Computed values

Task: estimate the r²SCAN result for Zr₉O₂N₄ in P3̄c1.
Answer: partial DOS of Zr 4d states at EF per eV and Zr atom 0.48, partial DOS of O 2p states at EF per eV and O atom 0.10 and partial DOS of N 2p states at EF per eV and N atom 0.096

Task: estimate the r²SCAN result for Y10Ge3Se7 in C2/m.
Answer: partial DOS of Y 4d states at EF per eV and Y atom 0.53, partial DOS of Ge 4s states at EF per eV and Ge atom 0.003, partial DOS of Ge 4p states at EF per eV and Ge atom 0.14 and partial DOS of Se 4p states at EF per eV and Se atom 0.060

Q: What does r²SCAN give for Ca₂Pd₂Pt in C2/c?
A: The partial DOS of Ca 3d states at EF per eV and Ca atom is 0.19, the partial DOS of Pd 4d states at EF per eV and Pd atom is 0.18 and the partial DOS of Pt 5d states at EF per eV and Pt atom is 0.27.

Q: What does r²SCAN give for YAgAu6 in C2/m?
A: The partial DOS of Y 4d states at EF per eV and Y atom is 0.66, the partial DOS of Ag 4d states at EF per eV and Ag atom is 0.044 and the partial DOS of Au 5d states at EF per eV and Au atom is 0.083.

Q: What does r2SCAN+rVV10 give for Y₆SnGe₂Te₃ in C2/m?
A: The partial DOS of Te 5p states at EF per eV and Te atom is 0.050.

Q: What does r²SCAN give for Nb₁₄RhZn in Cmmm?
A: The partial DOS of Nb 4d states at EF per eV and Nb atom is 0.80, the partial DOS of Rh 4d states at EF per eV and Rh atom is 0.29 and the partial DOS of Zn 3d states at EF per eV and Zn atom is 0.022.

Q: What does r2SCAN+rVV10 give for C₂₀H₂₀AsF₆O₄S₈ in P1̄?
A: The partial DOS of C 2p states at EF per eV and C atom is 0.066, the partial DOS of H 1s states at EF per eV and H atom is 0.001, the partial DOS of As 4s states at EF per eV and As atom is 0.00, the partial DOS of As 4p states at EF per eV and As atom is 0.00, the partial DOS of O 2p states at EF per eV and O atom is 0.047 and the partial DOS of S 3p states at EF per eV and S atom is 0.24.

Task: estimate the r²SCAN result for Y₃ScGa₂ in Ibam.
Answer: partial DOS of Y 4d states at EF per eV and Y atom 0.61, partial DOS of Sc 3d states at EF per eV and Sc atom 0.47, partial DOS of Ga 4s states at EF per eV and Ga atom 0.007 and partial DOS of Ga 4p states at EF per eV and Ga atom 0.28

Q: What does r²SCAN give for ScWB₄ in P6/mmm?
A: The partial DOS of Sc 3d states at EF per eV and Sc atom is 0.28, the partial DOS of W 5d states at EF per eV and W atom is 0.78 and the partial DOS of B 2p states at EF per eV and B atom is 0.12.

Task: estimate the r²SCAN result for Ti₄CON₂ in P2/m.
Answer: partial DOS of Ti 3d states at EF per eV and Ti atom 0.65, partial DOS of C 2p states at EF per eV and C atom 0.088, partial DOS of O 2p states at EF per eV and O atom 0.077 and partial DOS of N 2p states at EF per eV and N atom 0.075

Task: estimate the r²SCAN result for La₂₁Fe₈C₁₂Bi₇ in Fm3̄m.
Answer: partial DOS of La 5d states at EF per eV and La atom 0.59, partial DOS of La 4f states at EF per eV and La atom 0.058, partial DOS of Fe 3d states at EF per eV and Fe atom 0.65, partial DOS of C 2p states at EF per eV and C atom 0.12, partial DOS of Bi 6s states at EF per eV and Bi atom 0.004 and partial DOS of Bi 6p states at EF per eV and Bi atom 0.066

Q: What does r²SCAN give for TbScGe in I4/mmm?
A: The partial DOS of Tb 5d states at EF per eV and Tb atom is 0.49, the partial DOS of Sc 3d states at EF per eV and Sc atom is 0.84, the partial DOS of Ge 4s states at EF per eV and Ge atom is 0.006 and the partial DOS of Ge 4p states at EF per eV and Ge atom is 0.13.

Q: What does r²SCAN give for Sr11Ir4O24 in I41/a?
A: The partial DOS of Sr 4d states at EF per eV and Sr atom is 0.053, the partial DOS of Ir 5d states at EF per eV and Ir atom is 1.20 and the partial DOS of O 2p states at EF per eV and O atom is 0.33.

Q: What does r²SCAN give for Eu₆AsO₁₂ in R3̄?
A: The partial DOS of Eu 5d states at EF per eV and Eu atom is 0.027, the partial DOS of Eu 4f states at EF per eV and Eu atom is 1.08, the partial DOS of As 4s states at EF per eV and As atom is 0.004, the partial DOS of As 4p states at EF per eV and As atom is 0.006 and the partial DOS of O 2p states at EF per eV and O atom is 0.25.

Task: estimate the r²SCAN result for Ti₄Co₅Ni in P4/mmm.
Answer: partial DOS of Ti 3d states at EF per eV and Ti atom 0.52, partial DOS of Co 3d states at EF per eV and Co atom 0.26 and partial DOS of Ni 3d states at EF per eV and Ni atom 1.03

Task: estimate the r²SCAN result for Sc₃CoGe₂ in Pnma.
Answer: partial DOS of Sc 3d states at EF per eV and Sc atom 0.49, partial DOS of Co 3d states at EF per eV and Co atom 0.54, partial DOS of Ge 4s states at EF per eV and Ge atom 0.006 and partial DOS of Ge 4p states at EF per eV and Ge atom 0.17